- isolated Kr⁰–Sn⁰ atom pair, spin treatment: unrestricted, state: lowest found: scalar-relativistic r2SCAN number of spin-up minus spin-down electrons with the atoms 1.3 Å apart 2, number of spin-up minus spin-down electrons with the atoms 1.4 Å apart 2, number of spin-up minus spin-down electrons with the atoms 1.5 Å apart 2, number of spin-up minus spin-down electrons with the atoms 1.6 Å apart 2, number of spin-up minus spin-down electrons with the atoms 1.8 Å apart 2, number of spin-up minus spin-down electrons with the atoms 2 Å apart 2